DFT results

## aqueous cleavage of the Si-O bond of Si(OH)3-OH by water (helped by H3PO4), 3 further explicit waters, etchant at 1 mol/L, associative path
ωB97M-V/C-PCM//B3LYP-D4 results
remark: this method missed its lab check
free energy of the pre-reaction complex with respect to the isolated reactants at 25 °C: 31.1 kJ mol⁻¹
Gibbs free energy of the first intermediate (adduct) relative to the separated reactants at 25 °C: 94.2 kJ mol⁻¹
Gibbs free energy of the second intermediate (adduct) relative to the separated reactants at 25 °C: 69.7 kJ mol⁻¹
ΔG of the product complex vs. separated reactants (25 °C): 20.1 kJ mol⁻¹

## V_O near the a-ZrO₂/a-Al₂O₃ interface, 0.9 Å into the amorphous Al2O3 from interface 1, total charge +1, reaction: H in the O vacancy → the vacancy + H on a nearby anion
HSE06 results
remark: one path at one site in one model; the products have a lower arrangement; not checked against measurements
reverse activation energy: 0.63 eV
energy of reaction (final minus initial state): 2.42 eV

## InGaZnO4 (R3m) with Ta on 11.1% of the In sites (1.4×10²¹ cm⁻³), crystal with Ga and Zn in separate layers, periodic array of neutral dopants, at the undoped r2SCAN lattice, no spin-orbit coupling
HSE06 on r2SCAN geometries results
remark: this method missed its lab check
Fermi level position with respect to the valence band edge (EF − Ev): 4.582 eV
upward shift of the absorption onset energy: 1.594 eV

## 4H-SiC (P63mc), Cu on C's site, on the 2a site with 4 Si neighbours at a mean 1.89 Å
HSE06 results
remark: a further charge may be stable; this method missed its lab check
highest stable charge q: 3 e

## clean (001) surface of C54-TiSi₂, reaction HfCl4 → HfCl3* + Cl* at a full inhibitor layer of aniline (bound by aniline → C6H6N* + H*; 4.5 per nm²), 1.57 nm² cell
optB88-vdW//r2SCAN+rVV10 results
remark: not checked against measurements; from a constrained structure, not a true saddle; the inhibitors move aside, over an unknown barrier; the slab has a lower form; the top may be a constrained point on the way into the layer
ΔETS (vs. separated reactants): 2.29 eV
transition-state energy difference between the inhibited and uninhibited surfaces (inhibited − uninhibited, each at its best site): 5.51 eV

## the reaction Mo((CH3)3CN)(N(CH3)2)2* → Mo(N(CH3)2)2* + (CH3)3CN* on Mo/N-terminated β-Mo2N(001)
rev-vdW-DF2 results
remark: this method puts whole depositions too far uphill
reaction energy with each species adsorbed separately: -0.04 eV

## bare RuAl (110) substrate, surface Al atom (bonded to 6 Ru and 3 Al, and to Co of the adsorbate; level with the adsorbate-free surface's top heavy atom) beside intact adsorbed CoCp(CO)2, coverage 1.00 per nm²
RPBE ΔSCF on r2SCAN+rVV10 geometries results
remark: its lab check passed, but had no case like this
Al 2p3/2 binding energy shift relative to the substrate peak: 0.20 eV

## Ga₂O₃ (amorphous), Ga atom (bonded to 4 O; 3.43 Å from the defect) at interstitial H (charge -1; as a hydroxyl; nearest metals Ga at 2.4 Å, Ga at 2.7 Å, Ga at 2.8 Å, Ga at 2.9 Å and Ga at 3.1 Å)
LAK on r2SCAN geometries results
remark: such values missed their lab check; a learned potential made the glass; metals trap two of the electrons, and in HSE06 such forms are almost never as stable as charge +1
⁷¹Ga NMR quadrupolar coupling parameter C_Q: 22.7 MHz